DFT results

Compound; Case; Theory; Remark; Shortest bond from adsorbate O to surface Y [Å]; Largest change in d(O–O) from the free to the adsorbed molecule [Å]
O3 adsorbed on hydroxylated bixbyite Y2O3(111), with 3.1 bridging OH per nm²; coverage 0.52 per nm², intact; r2SCAN+rVV10; the gap nearly closes, so it's sensitive to the cell and method; 2.45; 0.133